gaseous V(OMe)2, name: dimethoxovanadium | G0W0@ωB97X-D3(BJ)//ωB97X-D3(BJ) (remark: not checked against measurements) | ionisation energy of occupied level 7, counted from the highest, degenerate levels grouped: 15.9 eV | ionisation energy of occupied level 8, counted from the highest, degenerate levels grouped: 21.8 eV | ionisation energy of occupied level 9, counted from the highest, degenerate levels grouped: 30.0 eV
gaseous Pd(allyl)H, name: (allyl)hydridopalladium | G0W0@ωB97X-D3(BJ)//ωB97X-D3(BJ) (remark: not checked against measurements) | ionisation energy of occupied level 7, counted from the highest, degenerate levels grouped: 14.0 eV | ionisation energy of occupied level 8, counted from the highest, degenerate levels grouped: 15.3 eV | ionisation energy of occupied level 9, counted from the highest, degenerate levels grouped: 16.9 eV | ionisation energy of occupied level 10, counted from the highest, degenerate levels grouped: 19.2 eV | ionisation energy of occupied level 11, counted from the highest, degenerate levels grouped: 22.2 eV | ionisation energy of occupied level 12, counted from the highest, degenerate levels grouped: 25.7 eV